Crystal & Space group & Functional & Magnetization M [μ_B/atom] \\
\hline
K2TcCl6 & Fm-3m & r2SCAN+rVV10 & 0.00 \\